DFT results

PbGe2F6 (space group C2/m), (010) surface, 10.4 Å film
functional: HISS+SOC
remark: doubtful: it includes the strain energy of another functional's geometry
surface formation energy: -0.01 J/m^2

FrInO2 (space group I-42d), (110) surface, 20.2 Å film
functional: vdW-DF-cx
remark: doubtful: it includes the strain energy of another functional's geometry
surface formation energy: 0.79 J/m^2